## BaHg2 (110) surface in Imma, t_film = 10.8 Å
r2SCAN+D3(BJ)+SOC results
DOS near EF (about ±0.2 eV): 0.701 states/eV per atom

## Li2CuSn2, (001) film, about 10 Å thick, with In for the outermost Li
r2SCAN results
remark: doubtful
DOS near EF (about ±0.2 eV): 0.415 states/eV per atom

## Ag2BaGa2Mg2 (10-11) surface in R-3m, t_film = 11.6 Å
LDA results
remark: doubtful
DOS near EF (about ±0.2 eV): 0.468 states/eV per atom

## Al3Hf3Pd2Rh, (10-10) surface slab, about 12 Å thick, orientation given in the ordered crystal's axes, with silver in place of the outermost palladium
r2SCAN results
DOS near EF (about ±0.2 eV): 0.624 states/eV per atom

## Ti2CrIr in Fm-3m, (110) surface, 6.4 Å film
r2SCAN results
DOS near EF (about ±0.2 eV): 0.759 states/eV per atom
near-EF spin polarization: -19.79 %
largest local magnetic moment (spin contribution): 3.637 Bohr magnetons

## VW2 (001) surface in I4/mmm, t_film = 4.6 Å
HSE06 results
DOS near EF (about ±0.2 eV): 0.796 states/eV per atom

## Ti3VC2N2 in C2/m
LDA results
DOS near EF (about ±0.2 eV): 0.468 states/eV per atom

## NiRhSb2Sr (100) surface in P4/nmm, t_film = 4.5 Å
r2SCAN results
DOS near EF (about ±0.2 eV): 0.850 states/eV per atom